crystal & space group & system & functional & remark & ΔE relative to the P3m1 configuration [meV per atom] \\
\hline
TiTaNbC₃ & P3̄m1 & P3̄m1 site ordering, fraction of unlike pairs = 0% & DFT-PBE & doubtful: it includes the strain energy of another functional's geometry & 10.80 \\
W2SSe3 & P-3m1 & P-3m1 order with 20% unlike pairs & SevenNet-l3i5+D3(BJ) (machine-learned potential) & - & 0.630 \\
Sn₂SSe₃ & P3̄m1 & P3̄m1 site ordering, fraction of unlike pairs = 25% & PBE+D3 & doubtful: it includes the strain energy of another functional's geometry & 0.249 \\
ZrNbN₂ & P3̄m1 & - & WC & doubtful: it includes the strain energy of another functional's geometry & 8.503 \\
MoSSe & P6̄m2 & - & PBE+D3(BJ) & - & 2.250 \\
AlSb₂PTe₅ & P3̄m1 & P3̄m1 site ordering, fraction of unlike pairs = 0% & MACE-MPA-0 (machine-learned potential) & doubtful: it includes the strain energy of another functional's geometry & -4.906 \\
Hf₅S₂Se₈ & P3̄m1 & P3̄m1 site ordering, fraction of unlike pairs = 10% & PBE+D3(BJ) & - & -0.173 \\
TiW3Al2C2 & P-6m2 & - & AM05 & doubtful: it includes the strain energy of another functional's geometry & 18.41 \\
TaWMoP3 & P-6m2 & P-6m2 order with 0% unlike pairs & SevenNet-l3i5 (machine-learned potential) & - & 4.130 \\
Mo2S3Se & P-3m1 & - & GFN1-xTB (tight binding) & doubtful: it relaxed to a cell whose proportions differ from the given one's by over 8% & 5.341 \\
W₂S₃Se & P3̄m1 & P3̄m1 site ordering, fraction of unlike pairs = 20% & PBE+D3(BJ) & - & 0.909 \\
HfZrN₂ & P3̄m1 & P3̄m1 site ordering, fraction of unlike pairs = 25% & PET-OMat-S (machine-learned potential) & - & 0.851 \\
WSSe & P3̄m1 & P3̄m1 site ordering, fraction of unlike pairs = 15% & GFN1-xTB (tight binding) & doubtful: it relaxed to a cell whose proportions differ from the given one's by over 8% & -6.847 \\
NaAgCl₂ & R3̄m & - & rSCAN & doubtful: it includes the strain energy of another functional's geometry & 2.736 \\
Hf₃Zr₅N₈ & P6̄m2 & P6̄m2 site ordering, fraction of unlike pairs = 12% & DFT-PBEsol & doubtful: it includes the strain energy of another functional's geometry & 0.602 \\
Pt₃Se₄Te₂ & P3̄m1 & P3̄m1 site ordering, fraction of unlike pairs = 67% & DFT (LDA) & doubtful: it includes the strain energy of another functional's geometry & 2.982 \\
AlGaAs₂ & Cc & - & PET-MAD-S 1.6 (machine-learned potential) & - & 1.014 \\
In₄Se₃S & P3̄m1 & P3̄m1 site ordering, fraction of unlike pairs = 0% & PBE+D3(BJ) & - & -0.346 \\
ScInN2 & R-3m & - & PET-MAD-S 1.6 (machine-learned potential) & - & 0.676 \\
Ga4TeSe3 & P-3m1 & P-3m1 order with 17% unlike pairs & PET-MAD-S 1.6 (machine-learned potential) & doubtful: it includes the strain energy of another functional's geometry & 0.072 \\
Ga₄Te₃Se & P3̄m1 & P3̄m1 site ordering, fraction of unlike pairs = 0% & r²SCAN+rVV10 & doubtful: it includes the strain energy of another functional's geometry & -0.075 \\
AuSb₂GaTe₅ & P3̄m1 & P3̄m1 site ordering, fraction of unlike pairs = 0% & DFT (LDA) & doubtful: it includes the strain energy of another functional's geometry & 10.69 \\
Zn₂SeTe & Pmc2₁ & - & Stillinger-Weber (force field) & - & -13.39 \\
Mo₂SSe₃ & P6̄m2 & - & r²SCAN+rVV10 & - & 2.538 \\
AlBP2 & Pmn21 & - & DFT-PBE & doubtful: it includes the strain energy of another functional's geometry & -71.66 \\
InGaP₂ & Cm & - & SevenNet-0+D3(BJ) (machine-learned potential) & - & -7.905 \\
ScTiN₂ & R3̄m & - & PET-OMat-S (machine-learned potential) & - & -4.754 \\
Mo₂Cr₂CN₃ & P3̄m1 & - & DFT (LDA) & doubtful: it includes the strain energy of another functional's geometry & -0.008 \\
Zr₂SSe₃ & P3̄m1 & P3̄m1 site ordering, fraction of unlike pairs = 25% & DFT-r2SCAN & doubtful: it includes the strain energy of another functional's geometry & 0.006 \\
HfZrTiN₃ & P3̄m1 & P3̄m1 site ordering, fraction of unlike pairs = 33% & DFT-PBE & doubtful: it includes the strain energy of another functional's geometry & 1.237 \\
VTaNbC3 & P-3m1 & P-3m1 order with 0% unlike pairs & PET-MAD-S 1.6 (machine-learned potential) & - & 11.50 \\
TaVN₂ & P6̄m2 & P6̄m2 site ordering, fraction of unlike pairs = 33% & SCAN & doubtful: it includes the strain energy of another functional's geometry & 20.90 \\